{"formula": "MoSi2", "sg": "I4/mmm", "case": "cleavage through a sheet of Mn on Mo sites in the (001) plane, C11b structure, 2.44 Mn per nm² or 1 per 4 primitive cells of the plane, neutral cell, cut between atomic planes 1.33 Å apart, with Si outermost on both sides", "xc": "RPBE on rescaled r²SCAN geometries", "remark": "not checked against measurements; may be of another magnetic state", "change in the rigid work of separation per Mn atom (from the pure crystal's) [eV]": -0.40, "peak traction (in rigid separation, estimated at r2SCAN's peak opening) [GPa]": 31.2, "relative change in the peak traction (from the pure crystal's, estimated at r2SCAN's peak opening) [%]": -3.0}